Calculated properties

| Crystal | System | Functional | Remark | Activation energy from the adsorbed state [eV] | ETS (relative to separated reactants) [eV] | Backward activation energy Ea,b (adsorbed products as reference) [eV] | Overall barrier height (greatest energy of any state above any preceding one, desorption steps included) [eV] |
|---|---|---|---|---|---|---|---|
| amorphous SiO2 slab carrying 4.1 F atoms per nm² of surface | etch step (*O)SiF3 + HF(g) + H2O(g) → *OH + H2O(g) + SiF4(g) (HF breaking the last Si-O back bond, with H2O as the proton's relay; once the site has reacted with 1 HF), at the Si that starts bonded to F at 1.56, F at 1.57, F at 1.57 and O at 1.61 Å, whose 1.61 Å bond breaks, 1.45 nm² cell | r²SCAN+rVV10 | this method missed its lab check on barriers; one patch of a glass that a learned potential made; one site of one small amorphous model; the saddle may be that of another motion; the surface is metastable, as it has a lower form | 0.55 | -0.58 | 0.66 | 1.05 |